Calculated properties

Q: What does PBEsol give for YScIrNi in No. 216 (remark: without LO-TO splitting)?
A: The maximum zone-center phonon frequency (no LO-TO splitting) is 233 cm⁻¹.

Task: estimate the HSE12s result for the TiNb3C2P2 (11-20) surface in No. 156 (8.1 Å film).
Answer: theoretical bandgap 0.00 eV

Task: estimate the PBEsol result for the neutral tantalum vacancy in Ta2Pd in No. 69 (27-atom cell, Ta-rich).
Answer: E_form 2.92 eV

Task: estimate the PBEsol result for In3AlAsSb3 in Cm.
Answer: a-axis lattice constant 7.739 Å, unit-cell parameter b 4.479 Å, cell parameter along the c axis 14.84 Å, volumetric mass density 5.321 g/cm3, average nearest-neighbor distance 2.695 Å and average nearest-neighbor distance around Al (CN = 4) 2.699 Å

Task: estimate the PET-OMat-S (machine-learned potential) result for a nickel-for-zinc substitution in La2Rh4ZnGa3 in No. 115 (1 in 4).
Answer: substitution energy 0.86 eV

Task: estimate the r2SCAN result for BaTlSb in No. 186.
Answer: theoretical direct band gap 1.331 eV

Q: What does PBEsol+SOC give for a sheet of Sn2NiF6 in P-3 (1 layer)?
A: The net magnetization is 0.22 μ_B/atom.

Task: estimate the PBEsol result for In3Ga2P4Sb in No. 160.
Answer: lowest zone-center optical phonon frequency (negative if imaginary) 27.11 cm⁻¹